First-principles data

Calculations on NbAu₂ (#191) with HSE06 (remark: not checked against measurements; the lattice has imaginary phonons at 295 K in one or more functionals) yield a spin-summed Fermi surface area of 16.5 Å⁻², an average carrier speed at the Fermi level of 8.99 ×10⁵ m/s and a density of states at the Fermi level of 0.224 states/(eV atom).
With LAK, we obtain for Au₃Cd (#221) (remark: not checked against measurements) a spin-summed Fermi surface area of 35.4 Å⁻², an average carrier speed at the Fermi level of 14.5 ×10⁵ m/s and a density of states at the Fermi level of 0.275 states/(eV atom).
With r2SCAN, we obtain for hexagonal WC (P-6m2) (remark: not checked against measurements) a spin-summed Fermi surface area of 10.9 Å⁻², an average carrier speed at the Fermi level of 5.63 ×10⁵ m/s and a density of states at the Fermi level of 0.136 states/(eV atom).
Calculations on Cu (Fm-3m) with HSE06 (remark: not checked against measurements) yield a spin-summed Fermi surface area of 46.4 Å⁻², an average carrier speed at the Fermi level of 14.7 ×10⁵ m/s and a density of states at the Fermi level of 0.224 states/(eV atom).
With LAK, we obtain for CsCl-type NiBe (remark: not checked against measurements; the lattice has imaginary phonons at 295 K in one or more functionals) a spin-summed Fermi surface area of 35.4 Å⁻², an average carrier speed at the Fermi level of 6.92 ×10⁵ m/s and a density of states at the Fermi level of 0.482 states/(eV atom).
Calculations on gamma-TiCu (P4/nmm) with LAK (remark: not checked against measurements) yield a spin-summed Fermi surface area of 25.4 Å⁻², an average carrier speed at the Fermi level of 4.37 ×10⁵ m/s and a density of states at the Fermi level of 0.552 states/(eV atom).
With r²SCAN+SOC, we obtain for A15 Mo₃Sn (#223) (remark: not checked against measurements) a spin-summed Fermi surface area of 30.6 Å⁻², an average carrier speed at the Fermi level of 5.73 ×10⁵ m/s and a density of states at the Fermi level of 0.559 states/(eV atom).
With HSE06, we obtain for YRu₂Si₂ (#139) (remark: not checked against measurements) a spin-summed Fermi surface area of 21.9 Å⁻², an average carrier speed at the Fermi level of 6.90 ×10⁵ m/s and a density of states at the Fermi level of 0.342 states/(eV atom).
Calculations on CaZn₅ (#191) with RPBE (remark: not checked against measurements) yield a spin-summed Fermi surface area of 25.2 Å⁻², an average carrier speed at the Fermi level of 9.15 ×10⁵ m/s and a density of states at the Fermi level of 0.359 states/(eV atom).
With LAK, we obtain for CaNiN (#131) (remark: not checked against measurements) a spin-summed Fermi surface area of 22.0 Å⁻², an average carrier speed at the Fermi level of 4.66 ×10⁵ m/s and a density of states at the Fermi level of 0.430 states/(eV atom).
Calculations on Ru with TASK (remark: not checked against measurements) yield a spin-summed Fermi surface area of 67.9 Å⁻², an average carrier speed at the Fermi level of 8.01 ×10⁵ m/s and a density of states at the Fermi level of 0.749 states/(eV atom).
With HSE06, we obtain for L12 Zr₃Al (remark: not checked against measurements) a spin-summed Fermi surface area of 20.9 Å⁻², an average carrier speed at the Fermi level of 4.69 ×10⁵ m/s and a density of states at the Fermi level of 0.591 states/(eV atom).
With TASK, we obtain for Au₂TiAl (#225) (remark: not checked against measurements; the lattice has imaginary phonons at 295 K in one or more functionals) a spin-summed Fermi surface area of 22.6 Å⁻², an average carrier speed at the Fermi level of 6.27 ×10⁵ m/s and a density of states at the Fermi level of 0.390 states/(eV atom).
Calculations on TiCr2 (Fd-3m) with RPBE (remark: not checked against measurements) yield a spin-summed Fermi surface area of 23.0 Å⁻², an average carrier speed at the Fermi level of 4.22 ×10⁵ m/s and a density of states at the Fermi level of 0.536 states/(eV atom).
With TASK, we obtain for LuNi₂Ge₂ (#139) (remark: not checked against measurements) a spin-summed Fermi surface area of 28.4 Å⁻², an average carrier speed at the Fermi level of 5.88 ×10⁵ m/s and a density of states at the Fermi level of 0.564 states/(eV atom).
Calculations on AuGa2 (Fm-3m) with r²SCAN+SOC (remark: not checked against measurements) yield a spin-summed Fermi surface area of 27.2 Å⁻², an average carrier speed at the Fermi level of 12.2 ×10⁵ m/s and a density of states at the Fermi level of 0.282 states/(eV atom).
With TASK, we obtain for antifluorite Ir₂P (remark: not checked against measurements; the lattice has imaginary phonons at 295 K in one or more functionals) a spin-summed Fermi surface area of 33.4 Å⁻², an average carrier speed at the Fermi level of 12.5 ×10⁵ m/s and a density of states at the Fermi level of 0.238 states/(eV atom).
With LAK, we obtain for Ni2Ga3 (P-3m1) (remark: not checked against measurements) a spin-summed Fermi surface area of 21.8 Å⁻², an average carrier speed at the Fermi level of 8.48 ×10⁵ m/s and a density of states at the Fermi level of 0.243 states/(eV atom).
Calculations on Ni2B (I4/mcm) with PBEsol (remark: not checked against measurements) yield a spin-summed Fermi surface area of 39.7 Å⁻², an average carrier speed at the Fermi level of 3.91 ×10⁵ m/s and a density of states at the Fermi level of 0.595 states/(eV atom).
With LAK, we obtain for Heusler Pd2ScAl (Fm-3m) (remark: not checked against measurements; the lattice has imaginary phonons at 295 K in one or more functionals) a spin-summed Fermi surface area of 31.9 Å⁻², an average carrier speed at the Fermi level of 6.85 ×10⁵ m/s and a density of states at the Fermi level of 0.471 states/(eV atom).
Calculations on L12 Al₃Lu with RPBE (remark: not checked against measurements) yield a spin-summed Fermi surface area of 24.5 Å⁻², an average carrier speed at the Fermi level of 9.27 ×10⁵ m/s and a density of states at the Fermi level of 0.362 states/(eV atom).
With HSE06, we obtain for Li₂AgAl (#216) (remark: not checked against measurements) a spin-summed Fermi surface area of 34.5 Å⁻², an average carrier speed at the Fermi level of 12.1 ×10⁵ m/s and a density of states at the Fermi level of 0.281 states/(eV atom).
Calculations on RhZn (Pm-3m) with LAK (remark: not checked against measurements) yield a spin-summed Fermi surface area of 41.6 Å⁻², an average carrier speed at the Fermi level of 8.09 ×10⁵ m/s and a density of states at the Fermi level of 0.443 states/(eV atom).
Calculations on CuAuSn (I4/mmm) with TASK (remark: not checked against measurements) yield a spin-summed Fermi surface area of 28.6 Å⁻², an average carrier speed at the Fermi level of 12.7 ×10⁵ m/s and a density of states at the Fermi level of 0.268 states/(eV atom).